| Compound | Symmetry | System | lab value | Functional | Remark | Electron affinity [eV] |
|---|---|---|---|---|---|---|
| 4H-SnS2 | - | 2D form, 2 layers | SnS2 (P-3m1): electron affinity = 4.24 eV | HSEsol | - | 5.14 |
| ordered GaTe0.75Se0.25 | - | 2D form | - | DFT (PBEsol) | doubtful | 4.11 |
| β-Si3N4 | P63/m | (0001) surface, 5.8 Å film | Si3N4 (amorphous): electron affinity = 2.1 eV | RPBE | - | 3.61 |
| LaOBiTe2(110) slab | P4/nmm | 4.2 Å film | - | HSE06 hybrid DFT | doubtful: the cells may differ in a second way, such as a distortion that only some of them made, so their differences needn't come from the stated change | 3.95 |
| GaSb(001) slab | Pa-3 | 3.8 Å film | GaSb (zinc blende, F-43m): electron affinity = 4.06 eV | DFT-LDA | - | 3.90 |
| R8 Ge | R-3 | (11-20) surface, 12.3 Å film, hydrogen-capped | - | DFT (PBE) | - | 3.87 |
| Janus SnSSe | P3m1 | sheet, 2 layers | - | r²SCAN+D3(BJ) | doubtful | 5.06 |
| WMoTeSe3 | - | 2D form | - | HSE06@PBE | doubtful | 3.13 |
| AlN | F-43m | (110) surface, 4.6 Å film | AlN (phase not stated): electron affinity = 1.9 eV (clean surface, approximate) | PBE+D3(BJ) | - | 3.33 |
| InAl2As3(11-20) slab | P3m1 | 8.3 Å film | - | DFT (PBE) | - | 4.01 |
| HfTiS4 | Cmmm | (010) surface, 12.6 Å film | - | r2SCAN meta-GGA | - | 6.29 |
| ScTeCl | - | Si(Sc) defect in a sheet, under +1% of biaxial strain in its plane, 8.33% Si | - | HSE06 hybrid DFT | doubtful | 3.57 |
| SnGeSeTe(11-20) slab | R3m | 8.5 Å film | - | HSE06 hybrid DFT | - | 3.87 |
| zinc-blende InSb | F-43m | (110) surface, 11.7 Å film | electron affinity = 4.59 eV (single crystal, (110) face, photoelectric threshold minus gap) | BLYP | - | 3.87 |
| Bi2Te3 | R-3m | sheet, 3 layers | Bi2Te3 (R-3m): electron affinity = 5.2 eV | r²SCAN+rVV10 | - | 4.44 |
| BiSbTe3 | R3m | 2D form, 1 layer | - | PBE+rVV10L | - | 4.42 |
| TiSnS4(110) slab | Imma | 12.5 Å film | - | HSE06 hybrid DFT | - | 5.33 |
| HfSSe | - | 2D form, under +2.4% of biaxial strain in its plane | - | DFT (PBEsol) | doubtful | 4.99 |
| alpha-cristobalite SiO2 | P41212 | (001) surface, 7.0 Å film | SiO2 (amorphous): electron affinity = 0.9 eV (298 K) | DFT (PBEsol) | - | 4.57 |
| Sb4SeSTe4 | - | 2D form | - | rSCAN | doubtful | 4.80 |
| ordered Cd0.5Zn0.5Se(11-20) slab | P3m1 | 8.2 Å film | - | HSE06@PBE | - | 3.83 |
| rutile TiO2(100) slab | P42/mnm | 4.6 Å film | TiO2 (rutile, P42/mnm): electron affinity = 3.9 eV (approximate) | DFT-LDA | - | 5.10 |
| BiSbSeTe2 | R3m | 2D form, 2 layers | - | PBE+D3(BJ) | doubtful | 4.21 |
| Cs2Au2Br3Cl3(110) slab | Fmm2 | 12.0 Å film | - | DFT (PBE) | doubtful: the k-mesh, or the interpolation on it, may be too coarse | 5.39 |
| CaZrO3(11-20) slab | P3m1 | 3.5 Å film | - | DFT (PBEsol) | - | 1.80 |
| Ga3PAs2(100) slab | Imm2 | 5.9 Å film | - | DFT (PBE) | - | 4.77 |
| Hg2ZnS2Se | P3m1 | (11-20) surface, 4.2 Å film | - | r²SCAN+D3(BJ)-ATM | - | 4.14 |
| MgCdZn2S4(11-20) slab | R3m | 3.9 Å film | - | DFT (PBEsol) | - | 3.45 |
| 1T-HfSe2 | P-3m1 | 2D form, 1 layer | - | PBE0@PBE | - | 4.30 |
| AlAs | - | slab model of the (10-10) surface, about 14 Å thick | - | PBEsol+D3 | - | 3.96 |
| brucite-type H2NiO2 | - | 2D form, 1 layer | - | DFT-LDA | - | 1.11 |
| WMo2S6 | Cm | 2D form, 2 layers | - | PW91 | doubtful | 4.25 |